Simulation summary

r2SCAN meta-GGA predicts that hexagonal AuCuAl$_2$O$_4$ (No. 187) has a hole effective mass (harmonic mean over directions) of 0.477 m0.

DFT-LDA predicts that monoclinic TlHI$_2$ (No. 15) (remark: without LO-TO splitting) has a highest phonon wavenumber at q = 0 (without LO–TO splitting) of 1043 cm⁻¹.

B3PW91 gives tetragonal Rb$_2$GeF$_4$Br$_2$ (No. 139) (+2.25% isotropic strain within the (100) plane) a calculated smallest valence-to-conduction band gap at the same k-point of 5.782 eV.

HSE06 hybrid DFT gives Hf2SnVSe8 (P3m1) (remark: doubtful: it includes the strain energy of another functional's geometry) a heat of formation of -1.0 eV per atom.

PBEsol+DMFT predicts that trigonal Ti$_3$Se$_5$S (No. 157) has a maximum long-time d-shell magnetic moment in the paramagnetic phase of 0.056 μB, a maximum instantaneous local moment of a d shell of 1.466 μB and a m*/m$_{band}$ of 1.094.

DFT (PBEsol) gives InAlGa₂Se₆ (Cm) a K$_0$ of 56 GPa.

rVV10 predicts that rhombohedral H$_4$SnNCl$_3$ (No. 146) (under 4.5 GPa) (remark: without LO-TO splitting) has a highest phonon wavenumber at q = 0 (without LO–TO splitting) of 3299 cm⁻¹.

PET-OMat-S (machine-learned potential) gives tetragonal Zr$_3$In$_2$Zn (No. 123) a mean atomic volume of 21 Å^3/atom.

SCAN predicts that B19 WIr (No. 51) has an average DOS within approximately ±0.2 eV of the Fermi level of 0.564 states/eV per atom and an average band velocity magnitude at E$_F$ of 6.152 10⁵ m/s.

G0W0+BSE predicts that orthorhombic Mg$_2$AsN$_3$ (No. 36) (in the Mg$_2$SbN$_3$ lattice) has a n(589 nm) with excitonic effects of 2.279.

HSE06 hybrid DFT gives rhombohedral Ga$_2$Al$_3$P$_2$Sb$_3$ (No. 160) (under 1.5 GPa) a calculated band gap of 1.1 eV.

GFN1-xTB (tight binding) predicts that cubic Pd$_7$Te (No. 225) (remark: without LO-TO splitting) has a highest phonon wavenumber at q = 0 (without LO–TO splitting) of 218 cm⁻¹.

r2SCAN meta-GGA gives monoclinic CaSn$_2$O$_5$ (No. 15) a calculated smallest valence-to-conduction band gap at the same k-point of 2.281 eV.

r2SCAN meta-GGA gives cubic Mg$_2$LuAg (No. 216) (in the Mg$_2$LaAg lattice) a calculated band gap of 0.0 eV.

PBEsol+DMFT gives tetragonal V$_2$SiSb$_3$ (No. 115) a calculated band gap of 0.0 eV.

DFT (PBEsol) predicts that cubic LiHfPtIn (No. 216) has a wavenumber of the lowest-lying optical phonon at the Brillouin zone centre (negative if imaginary) of 138.9 cm⁻¹, a ⟨ε$_∞$⟩ of 16.95, a directionally averaged long-wavelength refractive index of 4.117 and a birefringence (n$_e$ − n$_o$) of 0.000.

DFT-LDA predicts that CsCl-type LaTl has a calculated band gap of 0.0 eV.

DFT (PBEsol) predicts that orthorhombic Li$_4$AgNI$_2$ (No. 71) has a K$_0$ of 29 GPa.

vdW-DF3-opt1 gives tetragonal AuAlSiSe$_4$ (No. 82) a calculated band gap of 1.3 eV.

SevenNet-l3i5 (machine-learned potential) predicts that monoclinic PtAg$_2$Cu$_3$ (No. 10) has an isotropic shear modulus μ (Hill approximation) of 41.06 GPa, a modulus of elasticity (Hill average) of 112.5 GPa, a Poisson's ratio (Voigt–Reuss–Hill average) of 0.371, a polycrystalline longitudinal elastic wave velocity v$_l$ of 4.174 km/s, a polycrystalline transverse sound velocity of 1.893 km/s and a Θ$_D$ (elastic) of 260.4 K.

DFT (PBEsol) gives monoclinic Na$_2$In$_3$Cl$_5$ (No. 12) a polycrystalline transverse sound velocity of 1.349 km/s and a Θ$_D$ (elastic) of 150.9 K.

DFT (PBEsol) predicts that hexagonal LaInO$_3$ (No. 194) (uniaxially strained by -3% along [11-20], zero transverse strain) has a calculated smallest valence-to-conduction band gap at the same k-point of 2.599 eV.

rev-vdW-DF2 gives rhombohedral SrCaRh$_3$Zn (No. 160) an average DOS within approximately ±0.4 eV of the Fermi level of 0.888 states/eV per atom.

r²SCAN+SOC gives NbPt3 (Pm-3m) a calculated band gap of 0.0 eV.

r²SCAN+rVV10+SOC predicts that orthorhombic SrPb$_4$S$_5$ (No. 71) has a mean atomic volume of 26 Å^3/atom.

DD-r²SCANH gives rhombohedral Mg$_2$HgZn$_2$Te$_5$ (No. 160) a calculated band gap of 1.7 eV.

r2SCAN meta-GGA predicts that Hf6NiAl2 (P-62m) has an average DOS within approximately ±0.2 eV of the Fermi level of 0.865 states/eV per atom.

r2SCAN meta-GGA predicts that tetragonal ZnIn$_2$SnN$_4$ (No. 82) (remark: without LO-TO splitting) has a highest phonon wavenumber at q = 0 (without LO–TO splitting) of 623 cm⁻¹.

MACE-MPA-0 (machine-learned potential) predicts that tetragonal TiSiC$_2$ (No. 115) (uniaxially strained by +2% along [001], zero transverse strain) has a wavenumber of the lowest-lying optical phonon at the Brillouin zone centre (negative if imaginary) of 115.2 cm⁻¹.

HSE06 hybrid DFT predicts that tetragonal Nb$_2$NiAl$_8$ (No. 123) has a mean atomic volume of 15 Å^3/atom.

SCAN+rVV10 predicts that L12 VNi$_3$ (No. 221) has an average DOS within approximately ±0.4 eV of the Fermi level of 0.916 states/eV per atom, a near-E$_F$ spin polarization of 75.46 % and a largest local spin magnetic moment μ$_{spin}$ of 1.084 μB.

DFT (PBEsol) predicts that orthorhombic ErCoAg (No. 74) (in the ErCoZn lattice) has a net magnetic moment μ of 1.0 μ_B/atom.